DFT results

Compound; Space group; System; Functional; Remark; ²⁹Si isotropic hf coupling (Axx + Ayy + Azz)/3 [MHz]; A_dip(²⁹Si) (A∥ = A_iso + 2A_dip) [MHz]
diamond cubic Si; Fd-3m; interstitial N next to interstitial O, charge 0, spin 1/2, about Cs symmetry, nucleus: Si with 4 Si at 2.37 to 2.43 Å, 3.3 Å from the atom with the most spin; r²SCAN on HSE06 geometries; "this charge is never the stable one; the isotropic part lacks core polarization"; -58.1; 3.58